Computed values

When triclinic GaPt2Sn2Y2 (P1, No. 1) is calculated with PET-MAD-S 1.6 (machine-learned potential), the average volume per atom is 21.2 Å³/atom.
We ran r2SCAN on hexagonal Ag2S6TeV3(10-10) surface (P-62m, No. 189) (4.7 Å thick film) and found that its electronic density of states near the Fermi level (within about 0.2 eV) is 0.503 states/eV per atom.
When orthorhombic CdHg2SSe2(1 0 0) surface (Cmc21, No. 36) (12.8 Å thick film) is calculated with Stillinger-Weber (force field), the γ_surf is 0.55 J/m².
When orthorhombic Ga4GeMg2N8Sn (Amm2, No. 38) is calculated with vdW-DF-cx (remark: doubtful: it includes the strain energy of another functional's geometry), the ΔHf is -0.62 eV atom⁻¹.
We ran PBEsol on tetragonal gadolinium cuprate(1 0 0) surface (I4/mmm, No. 139) (7.7 Å thick film) and found that its magnetization M is 2.02 μB/atom.
When tetragonal AlTa5W4(1 1 0) surface (P4/mmm, No. 123) (9.2 Å thick film) is calculated with HSE06, the computed band gap Eg is 0.00 eV.
We ran HSE06 on Ge substituting for In (next to 3 As and 1 Sb) in In2Al8As5Sb5 (P1) (1 in 4) and found that its computed energy of the lowest unoccupied state relative to the highest occupied state is 0.000 eV.
We ran HSE06 on Zn substituting for Mg (Zn_Mg) in cubic BaInMgSr (F-43m, No. 216) (1 out of 8) and found that its ΔE_sub is -0.13 eV.
When cubic CdCsF6LiRb (F-43m, No. 216) is calculated with LDA, the electronic density of states near the Fermi level (within about 0.4 eV) is 0.760 states/eV per atom.
When Hg substituting for Cu (4-fold site) in Cu3InO6 (C2/m) (1 in 9) is calculated with HISS, the electronic density of states near the Fermi level (within about 0.4 eV) is 0.068 states/eV per atom, the spin polarization around the Fermi energy is -100 %, the total spin moment ms of the cell is 11 μB and the maximum spin magnetic moment on a single atom is 1.134 μB.
We ran PBEsol on trigonal AgAu2CoIn(11-20) surface (P3m1, No. 156) (6.5 Å thick film) (remark: doubtful: the cells may differ in a second way, such as a distortion that only some of them made, so their differences needn't come from the stated change) and found that its γ_surf is 1.09 J/m².
When triclinic RuSi11Ti6 (P1, No. 1) (small pair separation) is calculated with MS-PBEl (remark: doubtful: it includes the strain energy of another functional's geometry), the pair interaction energy E_int (negative values indicate attraction) is -0.325 eV.